Calculated properties

Formula & Symmetry & Case & Functional & ωp,intra [eV] \\
\hline
orthorhombic Y3Ru2Ge3 & Cmcm, #63 & wavelength: 633, thickness: 10 & r2SCAN, from the optical spectrum & 2.20 \\
tetragonal Na8PdBi7Sb2 & P4/mmm, #123 & - & r2SCAN+rVV10, from the optical spectrum & 6.85 \\